Computed values

formula	symmetry	method	remark	ΔE_mix vs. I4/m Sr₂ZrHfO₆ and I4/m Pb₂ZrHfO₆ [meV/atom]
SrPbZrHfO₆	I4̄, tetragonal	DFT (PBEsol)	doubtful: the cell and its end members may not have kept one structure	-1.299